Simulation summary

Within BEEF-vdW, Co4Ag3 [R-3m, rhombohedral] is found to have a magnetic moment of 0.97 μB/atom.
Within BEEF-vdW, Ba2LaCoO6 [Fm-3m, cubic] is found to have a magnetic moment of 0.20 μB/atom.
Within DFT-PBEsol, Cr3PtN [P-4m2, tetragonal] is found to have a magnetic moment of 0.00 μB/atom.
Cu2GaMnSe4 [Fmm2, orthorhombic] was studied in hybrid DFT (HSE06), where its magnetic moment equals 0.50 μB/atom.
Within DFT-PBEsol, ZnCuAl4O8 [F-43m, cubic] (at 4 GPa) is found to have a magnetic moment of 0.07 μB/atom.
Within MS-B86bl, MnFe3B4 [C2/c] is found to have a magnetic moment of 0.91 μB/atom.
Within DFT-PBEsol, Co2LiSi [Fm-3m] (on the lattice of Co2FeSi) is found to have a magnetic moment of 0.00 μB/atom.
Hf2CrSi2 [C2/m, monoclinic] (spins ferromagnetic) was studied in DFT-PBEsol, where its magnetic moment equals 0.15 μB/atom.
Lu2IrCrO8 [Cmmm, orthorhombic] was studied in vdW-DF-cx, where its magnetic moment equals 0.22 μB/atom.
Within DFT (r2SCAN), MnPd2 [Cmcm, orthorhombic] (remark: not the ground state) is found to have a magnetic moment of 1.57 μB/atom.
Within DFT (r2SCAN), Tl2LiTiCl6 [P-3m1] (on the lattice of K2LiTiCl6) is found to have a magnetic moment of 0.10 μB/atom.
Gd2PtAl4Si2 [I4/mmm] was studied in DFT-PBEsol, where its magnetic moment equals 1.55 μB/atom.
Hf2Ti2Mn3Ir [Pmmm, orthorhombic] (-0.8% biaxial strain in the (100) plane) was studied in DFT-PBEsol, where its magnetic moment equals 0.13 μB/atom.
Within DFT (r2SCAN), V4O9 [Pnma] (+1.5% uniaxial strain along [010]) is found to have a magnetic moment of 0.15 μB/atom.
Within DFT-PBEsol, TiFe3Al2 [P4/mmm] (-1.2% biaxial strain in the (001) plane) is found to have a magnetic moment of 0.21 μB/atom.
Within WC, Mn2Fe3Pt2Ni3 [P4/mmm, tetragonal] (remark: doubtful) is found to have a magnetic moment of 0.47 μB/atom.
SrMg2NiF8 [P2/m, monoclinic] (spins 120° spiral) was studied in DFT (r2SCAN), where its magnetic moment equals 0.00 μB/atom.
Within DFT-PBEsol, Ca2Co2Cu [Immm, orthorhombic] (spins parallel) (remark: doubtful) is found to have a magnetic moment of 0.30 μB/atom.
Within DFT (LDA), UAu2 [P6/mmm, hexagonal] (remark: not the ground state) is found to have a magnetic moment of 0.67 μB/atom.
Within HSEsol, Hf2VTe6 [C2/m, monoclinic] is found to have a magnetic moment of 0.17 μB/atom.
LiTiSe2 [R-3m] (on the lattice of LiCrSe2) was studied in DFT-PBEsol, where its magnetic moment equals 0.16 μB/atom.
Within MGGAC, WV3S2Se6 [P3m1, trigonal] is found to have a magnetic moment of 0.25 μB/atom.
Within DFT (r2SCAN), Fe5Ni6Al [Immm] (+0.75% uniaxial strain along [001]) is found to have a magnetic moment of 1.43 μB/atom.
Ni8N [Fm-3m, cubic] (+1.5% uniaxial strain along [001]) was studied in DFT-PBEsol, where its magnetic moment equals 0.25 μB/atom.
Within DFT-PBEsol, copper(II) aluminate spinel (+1% uniaxial strain along [001], other dimensions held) is found to have a magnetic moment of 0.14 μB/atom.
Within SOGGA, MnPtSi2 [P21, monoclinic] is found to have a magnetic moment of 0.27 μB/atom.
Within hybrid DFT (HSE06), CrRuP [Pnma, orthorhombic] is found to have a magnetic moment of 0.00 μB/atom.
Within DFT (r2SCAN), MnCo2Ni4Pt [Fmm2] is found to have a magnetic moment of 1.34 μB/atom.
Within r²SCAN-L, HfMnCoPt [Pmmm] (+0.5% biaxial strain in the (001) plane) is found to have a magnetic moment of 0.96 μB/atom.
TiMnTe4 [C2/m, monoclinic] (at 4 GPa) was studied in r²SCAN+rVV10, where its magnetic moment equals 0.57 μB/atom.
Within hybrid DFT (HSE06), Nd2NiO4 [I4/mmm, tetragonal] is found to have a magnetic moment of 0.86 μB/atom.
CdMnS2 [Cm, monoclinic] (-0.5% biaxial strain in the (100) plane) was studied in DFT (LDA), where its magnetic moment equals 0.00 μB/atom.